We ran r2SCAN+rVV10 on a Pca2_1 Hf0.5Zr0.5O2(001) ferroelectric capacitor with Si-terminated CoSi2(001) electrodes under short-circuit boundary conditions (8 cation planes thick, ordered alloy, fluorite-type CoSi2 strained to fit the film, abrupt single-domain model, polarization counted from cubic fluorite, with 1/2 O removed and 1/2 N added for each outermost cation at its top interface, polarized toward the top interface) (remark: not checked against measurements) and found that its mean out-of-plane polar cation–anion displacement δz in the bulk crystal is 0.29 Å.
When a Hf atom (bonded to 3 N and 5 C) of intact adsorbed HfCp(NMe2)3 on bare Al(111) (coverage 0.91 per nm²) is calculated with r2SCAN on r2SCAN+rVV10 geometries, the ground-state Bader charge of Hf is 2.27 e.
When an O atom (bonded to 3 In at 2.08 to 2.12 Å) in amorphous InGaZnO_x (In/Ga/Zn molar ratio 4/1/1) (defect-free, quenched sample 7) is calculated with r2SCAN with semicore states (remark: such values missed their lab check; a learned potential made the glass), the ¹⁷O quadrupole coupling C_Q (eQV_zz/h) is 5.61 MHz.
We ran PBEsol on a monovacancy complexed with a gallium substitutional (V_{Co}–Ga_{Co}) in α-cobalt (in the lowest form on its migration path) and found that its site-projected magnetic moment at the solute, μ_solute is -0.1 μ_B and its change in total magnetic moment due to the defect is -4.3 μ_B.
We ran HSE06+D3(BJ)//r2SCAN+rVV10 on a 6-atom Al cluster on α-cristobalite SiO2(101) with 2.4 OSiMe3 and 2.4 OH per nm² (unreacted with the surface) (remark: the same calculation in r2SCAN+rVV10 missed its lab check; may include a change of the surface itself; an atom lies within the surface; rests on an intact structure that is metastable against reacting with the surface; the flat form isn't level) and found that its relative energy of the upright or heaped isomer with respect to the flat-lying isomer is -1.05 eV.
When an ordered monolayer of the carboxylic acid C12H24O3 (R-COOH → RCOO* + ½ H2, R = 11-hydroxyundecyl) on pristine TiN(100) is calculated with rev-vdW-DF2 (remark: this kind of calculation missed its lab check), the grafting density giving the lowest per-molecule energy (of 3.2, 3.74 and 4.48) is 4.48 molecules/nm².
We ran r²SCAN on V-doped 3C-SiC (F-43m) with 3.12% of the C sites substituted (1.5×10²¹ cm⁻³) (periodic array of neutral dopants, at the undoped r2SCAN lattice, site symmetry 3m, no spin-orbit coupling) (remark: not checked against measurements; its carriers are neither clearly free nor bound; the conduction band edge is ill-defined) and found that its ΔE on doping (lowest sublevel of the split CB edge, majority spin) is -0.726 eV, its spectral weight carried by the lowest component of the split majority-spin conduction band edge is 16 %, its shift ΔE of the second-lowest CBM-derived majority-spin level upon doping is -0.586 eV, its majority-spin weight of the second-lowest level split from the CBM is 36 %, its ΔE on doping of the third-lowest level into which the CB edge splits, majority spin is 0.595 eV and its majority-spin spectral weight of the third-lowest split conduction-band-edge level is 28 %.
We ran r2SCAN ΔSCF on r2SCAN+rVV10 geometries on a Cl atom (in Cl4Mo; bonded to Mo, and to 2 Ag of the surface) of the adsorbed product of the step MoCl5 → MoCl4* + Cl* on pristine silver (111) substrate (coverage 0.87 per nm²) (remark: not checked against measurements; may be in another magnetic state; the product may have lower forms) and found that its ΔBE(Cl 2p3/2) vs. Cl bonded to H in HCl(g) (adsorbate-free surface work function Φ added) is -6.48 eV, its Cl 2p3/2 BE shift, initial-state part (adsorbate-free surface WF added, reference: Cl bonded to H in gas-phase HCl) is -0.36 eV and its electronic relaxation part of the work-function-corrected chlorine 2p3/2 XPS shift vs. Cl attached to H in HCl vapour (Φ of the adsorbate-free surface added) is -6.12 eV.
When an O atom (bonded to 4 In; 3.84 Å from the defect) at an O vacancy with one H 4.4 Å away (charge -1; as H on metal; the missing O was bonded to 2 In and 2 Zn; the metals nearest to the vacant site are In at 1.8 Å, In at 2.0 Å, Zn at 2.2 Å, Zn at 3.2 Å and In at 3.5 Å) in amorphous In-Zn oxide (In:Zn = 2:1) is calculated with LAK on r2SCAN geometries (remark: such values missed their lab check; a learned potential made the glass; the structure isn't a minimum in HSE06; it may ionize in a larger cell; metals trap two of the electrons, and in HSE06 such forms are almost never as stable as charge +1), the ¹⁷O quadrupole coupling C_Q (eQV_zz/h) is -2.58 MHz.
We ran r²SCAN on a hydrogen interstitial complexed with a substitutional aluminum impurity at the silicon site (H_{i}–Al_{Si}) in β-silicon nitride (space group P63/m, No. 176) (net spin 1 μB at charge -1 and 0 μB at charge -2) (remark: one charge is never the lowest (negative U); it has rearranged away from the named sites; the pair isn't bound at some charges) and found that its mass-weighted displacement ΔQ between charge states -1 and -2 is 2.96 amu^½ Å and its largest atom displacement on changing charge state, -1/-2 is 0.81 Å.
When a substitutional sulfur impurity at the oxygen site (S_{O}) in ordered Hf0.5Zr0.5O2 (space group Pc, No. 7) (polar orthorhombic phase, Hf and Zr in alternate (001) planes, charge 0, at a 3-fold site of O, C1 symmetry) is calculated with RPBE at r2SCAN's lattice, the interatomic distance d_S–Hf from the defect S, averaged over 2 adjacent Hf atoms is 2.379 Å.
We ran LDA on (Sc_Mg)_2(Li_Mg)_2 in rock-salt MgO, 16-f.u. cell (lowest arrangement found, stress-free, space group C2/m, pseudocubic axes a ≤ b ≤ c, single domain at 0 K and fixed strain) (remark: not checked against measurements; r2SCAN+rVV10 misses the rise in permittivity seen in real (Be,Mg)O films) and found that its ΔD/(ε0 ΔE) along c between E = ±1 MV/cm is 12.1, its c-axis induced polarization at E = 1 MV/cm is 0.98 μC cm⁻² and its c-axis energy storage density (ESD) at 1 MV/cm is 0.49 J/cm³.
When an ordered monolayer of the sulfonic acid C12H26O3S (R-SO3H → RSO3* + H*, R = dodecyl, H* on a surface anion) on pristine GaN(10-10) is calculated with BEEF-vdW on rev-vdW-DF2 geometries (remark: not checked against measurements; a small difference, which magnifies errors), the reaction energy per additional molecule as coverage goes from 2.43 to 3.04 nm⁻² (negative if favourable) is -4.8 eV and the reaction energy per additional molecule as coverage goes from 3.04 to 4.06 nm⁻² (negative if favourable) is -2.3 eV.
We ran r2SCAN+rVV10//rev-vdW-DF2 on OH on C6H6-precovered Mo(110) (1.7 C6H6/nm²) (1.75 nm² cell) (remark: the same calculation in rev-vdW-DF2 missed its lab check on clean surfaces; the clean surface's cell may differ in width) and found that its adsorption energy relative to that on the clean surface (positive = destabilized) is 0.13 eV.
When a Ga atom (bonded to 4 O; 3.55 Å from the defect) at interstitial H (charge -1; as H on metal; nearest metals Ga at 1.5 Å, Ga at 2.5 Å, Ga at 2.8 Å, Ga at 3.2 Å and Ga at 3.4 Å) in amorphous Ga2O3 is calculated with LAK on r2SCAN geometries (remark: such values missed their lab check; a learned potential made the glass; usually not the lowest form at this charge), the ⁷¹Ga quadrupolar coupling constant C_Q is -5.7 MHz.
When gaseous TaCl4(NHtBu) (name: (tert-butylamido)tetrachlorotantalum) is calculated with G0W0@ωB97X-D3(BJ)//ωB97X-D3(BJ) (remark: not checked against measurements), the binding energy of occupied level 25 counted down from the HOMO, degenerate levels counted once is 25.1 eV and the binding energy of occupied level 26 counted down from the HOMO, degenerate levels counted once is 28.2 eV.